{"compound": "orthorhombic CaMg₂WN₄", "space_group": "Pmn2₁", "system": "absolute temperature 600 K", "method": "DFT-r2SCAN", "median free path of the heat carriers [nm]": 46, "thermal-conductivity-weighted median phonon group velocity [km/s]": 3.2, "thermal-conductivity-weighted median phonon lifetime [ps]": 12}
{"compound": "monoclinic Ca₄Al₂Si₂O₁₁", "space_group": "C2", "system": "hole carriers", "method": "HSE06+SOC", "900 K Seebeck coefficient when doped to 1e+18 carriers per cubic centimeter [uV/K]": 846, "900 K Seebeck coefficient when doped to 1e+19 carriers per cubic centimeter [uV/K]": 648, "900 K Seebeck coefficient when doped to 1e+20 carriers per cubic centimeter [uV/K]": 449, "900 K Seebeck coefficient when doped to 1e+21 carriers per cubic centimeter [uV/K]": 248}
{"compound": "Rb4Fe2O5", "space_group": "C2/c", "system": "at 300 K", "method": "r2SCAN+U", "median free path of the heat carriers [nm]": 5.2, "thermal-conductivity-weighted median phonon group velocity [km/s]": 1.9, "thermal-conductivity-weighted median phonon lifetime [ps]": 2.8}
{"compound": "monoclinic AgScSeS", "space_group": "Cm", "method": "DFT-r2SCAN", "phonon free energy at 50 K [meV per atom]": 28, "phonon free energy at 100 K [meV per atom]": 23, "phonon free energy at 200 K [meV per atom]": 0.0, "phonon free energy at 298 K [meV per atom]": -34, "phonon free energy at 600 K [meV per atom]": -180, "phonon free energy at 1000 K [meV per atom]": -433}
{"compound": "tetragonal Mn₇Pd₉", "space_group": "I4/mmm", "system": "absolute temperature 600 K", "method": "DFT-r2SCAN", "median free path of the heat carriers [nm]": 8.9, "thermal-conductivity-weighted median phonon group velocity [km/s]": 2.6, "thermal-conductivity-weighted median phonon lifetime [ps]": 2.9}
{"compound": "Sc6TaO12", "space_group": "R-3", "method": "DFT-r2SCAN", "remark": "may be too low, without LO-TO splitting", "highest phonon frequency ω_max [cm^-1]": 778}
{"compound": "hexagonal CoAuO₂", "space_group": "P6₃/mmc", "method": "r2SCAN+U", "mean vibrational wavenumber of the Co sublattice [cm^-1]": 347, "mean vibrational wavenumber of the Au sublattice [cm^-1]": 118, "mean vibrational wavenumber of the O sublattice [cm^-1]": 538}
{"compound": "orthorhombic K₃B₃O₄(OH)₄·2H₂O", "space_group": "Cmc2₁", "method": "DFT-r2SCAN", "remark": "signs depend on the cell's orientation", "r33 (ionic) [pm/V]": -0.89, "r42 (ionic) [pm/V]": 0.51, "r23 (ionic) [pm/V]": 0.27, "r13 (ionic) [pm/V]": 0.48, "r51 (ionic) [pm/V]": 0.06}
{"compound": "rhombohedral Ba₂Ta₁₅O₃₂", "space_group": "R3̄", "system": "absolute temperature 600 K", "method": "DFT-r2SCAN", "frequency ω at which the normalized cumulative κ_L of 100 nm grains reaches 50% [cm^-1]": 48, "frequency ω at which the normalized cumulative κ_L of 100 nm grains reaches 90% [cm^-1]": 182}
{"compound": "tetragonal HfNi₂Si₂", "space_group": "I4/mmm", "method": "DFT-r2SCAN", "linear thermal expansion coefficient α_a at 300 K [ppm/°C]": 13.4, "axial thermal expansivity (1/b)(db/dT) at 300 K [ppm/°C]": 13.4, "coefficient of thermal expansion (CTE) in the c direction at 300 K [ppm/°C]": 0.2}
{"compound": "monoclinic ZnRuO₄", "space_group": "P2/c", "system": "absolute temperature 300 K", "method": "DFT-r2SCAN", "50% quantile of the κ_L-weighted phonon frequency distribution [cm^-1]": 78, "90% quantile of the κ_L-weighted phonon frequency distribution [cm^-1]": 251}
{"compound": "anhydrite III (anhydrous calcium sulfate)", "space_group": "P6₄22", "method": "DFT-r2SCAN", "mean vibrational wavenumber of the Ca sublattice [cm^-1]": 205, "mean vibrational wavenumber of the S sublattice [cm^-1]": 693, "mean vibrational wavenumber of the O sublattice [cm^-1]": 508}